DFT results

O abstraction from adsorbed cyclo[CH(O)CHCHCHCH] by the W(110) surface to form Cp(ads) and O(ads); optB88-vdW//rev-vdW-DF2 (remark: not checked against measurements); reaction energy at infinite separation of the adsorbed species -1.49 eV
titanium-doped tetragonal-phase ZrO2 (P42/nmc), doping level 12.5% of cation sites, cell and ions relaxed to zero stress, single Zr28Ti4O64 SQS cell; r2SCAN+rVV10; cell volume normalized per cation site 33.48 Å3
gas-phase dissociative electron attachment e⁻ + SnMe3(O2CH) → SnMe2(O2CH) + CH3⁻; r2SCAN-D4//ωB97X-D3(BJ) (remark: not checked against measurements); thermodynamic threshold (T = 0 K) 2.81 eV
DB_Ge (Ge2O back-bond configuration) with added Cl near the Al2O3/Ge(001) interface, depth 0.8 Å in the Ge, upper (001) face against Al2O3, interface 1; r2SCAN (remark: one site in one model; the site was built around H, so may be tight; a lower structure may be missing; not checked against measurements); energy of the passivation reaction with respect to free Cl2 molecules, for a Fermi level at the center of the Ge bandgap (negative values exothermic) -1.85 eV; defect passivation energy with HCl as the reactant and 1/2 H2 as the byproduct (Fermi energy at the center of the germanium bandgap, negative if exothermic) -0.89 eV
alpha-quartz SiO2 [P3221], pair made of a Cu interstitial defect and Si-site B, charge +1, C1 symmetry, local vibrational mode: the 3rd highest of 3, in a phonon gap; RPBE at r2SCAN's lattice (remark: its lab check passed, but had no case like this); harmonic vibrational frequency 903 cm⁻¹
a-HfO2 (6.7 OH/nm²), reaction OH* + BuSH → SBu* + H2O (BuSH = butanethiol), lateral cell area: 1.19 nm²; r2SCAN+rVV10 (remark: one patch of a glass that a learned potential made); Bader charge of the reacting O atom at the transition state -1.23 e; Bader charge of the reacting S atom at the transition state -0.54 e; Bader charge of the reacting H atom at the transition state 0.48 e
a-InGaZnO (In:Ga:Zn = 1:3:2), Ga atom (bonded to 4 O; 3.48 Å from the defect) at interstitial H (charge -1; as H on metal; nearest metals In at 1.8 Å, Zn at 2.0 Å, In at 2.8 Å, Ga at 2.9 Å and Zn at 3.2 Å); r2SCAN (remark: not checked against measurements; a learned potential made the glass; usually not the lowest form at this charge; without the cell's charged background, about 0.2 eV higher per unit of positive charge; with the core hole its sign may differ); initial-state Ga 1s core-level shift (CLS) from the mean Ga binding energy in the defect-free film 0.03 eV; defect-induced initial-state shift in the Ga 1s binding energy of the same atom -0.10 eV
(100)-(2×1) Si0.5Ge0.5 with one H on each dimer atom, etch step (*Ge)(*GeH)(*Si)SiH + HF(g) + HF(g) → (*Ge)(*GeH)(*Si)SiF + HF(g) + H2(g) (HF replacing H, with a second HF as the proton's relay), Si site with initial d(Si–H) = 1.49 Å, d(Si–Si) = 2.36 Å, d(Si–Ge) = 2.40, 2.45 Å, 1.22 nm² supercell; ωB97M-V//r2SCAN+rVV10 (remark: not checked against measurements; one random arrangement of the alloy); joint adsorption energy of both molecules prior to reaction, with negative values for bound states -0.50 eV; reaction energy from the separated reactants to the separated products -0.96 eV; reaction energy before product desorption, relative to the separated reactants -1.39 eV; total desorption energy of both volatile products 0.43 eV
AlNi [Pm-3m], free-standing (110) nanofilm (thickness 1.21 nm), 6 layers of atoms, upper face decorated with ordered nitrogen adatoms at an areal density of 8.6 nm⁻²; PBEsol on rescaled r2SCAN geometries (remark: this method missed its lab check on elements' work functions); average work function of the top and bottom surfaces 5.33 eV
clean Cu(111), tetrakis(tert-butoxo)hafnium adsorbed on a full inhibitor layer of aniline (bound by aniline → C6H6N* + ½ H2; 5.4 per nm²), lateral cell area: 1.48 nm²; r2SCAN+rVV10 (remark: not checked against measurements); molecular adsorption energy (negative if bound) -0.72 eV
P42/nmc-phase ZrO2 whose cation sites are 12.5% Al and whose anion sites are 6.25% F, cell and ions relaxed to zero stress, single Zr28Al4O60F4 SQS cell; r2SCAN+rVV10; effective coordination number of aluminum 4.8; average bond distance of Al to its bonded neighbors 1.857 angstrom; effective coordination number of zirconium 6.4; average bond distance of Zr to its bonded neighbors 2.135 angstrom; effective coordination number of oxygen 3.0; average bond distance of O to its bonded neighbors 2.088 angstrom
gas-phase dissociative ionization e⁻ + SnH3(NMe2) → SnH3⁺ + NMe2 + 2 e⁻; CCSD(T)//ωB97X-D3(BJ) (remark: not checked against measurements); thermodynamic threshold (T = 0 K) 10.25 eV
unsaturated bond on a Ge atom bonded to three other Ge atoms, close to the interface of GeO2 on Ge(001), 0.9 Å into the Ge from interface 1, total charge 0, reaction: Ge• + H2 → Ge-H + H; r2SCAN + harmonic transition-state theory (remark: one path at one site in one model; only H's modes are counted; no tunnelling; not checked against measurements); KIE (kH/kD) of the forward reaction at 125 °C 4.7; KIE (kH/kD) of the forward reaction at 400 °C 2.8
reactant complex of the gas-phase oxidative addition NbCp(CO)3 + Si2H6 → Nb(SiH3)2Cp(CO)3, singlet spin state; ωB97X-D3(BJ); entropy minus the summed entropies of the isolated reactants, all at 1 bar and 298 K -165.0 J/(mol K); Nb–H distance for the extra bond between the two reactants 1.81 angstrom; Mayer bond order for the additional inter-reactant Nb-H bond 0.47; C–Si distance for the extra bond between the two reactants 2.63 angstrom; Mayer bond order for the additional inter-reactant C-Si bond 0.14; Σq_Hirshfeld (atoms of reactant 1) 0.13 e
surface reaction MoF3_ads → MoF2_ads + F_ads on single-crystal Mo(321); harmonic transition-state theory on rev-vdW-DF2 (remark: this method missed its lab check on barriers); log10(kf/s⁻¹) at 200 °C 12.1; log10(kf/s⁻¹) at 300 °C 12.3; log10(kf/s⁻¹) at 400 °C 12.5; log10 kb (s⁻¹ per site, unit coverages) at 300 °C 6.0
gas-phase dissociative electron attachment e⁻ + TaCl2(OEt) → TaCl(OEt)⁻ + Cl; r2SCAN-D4//ωB97X-D3(BJ) (remark: not checked against measurements; a ground state's spin is unsure); thermodynamic threshold (T = 0 K) 4.21 eV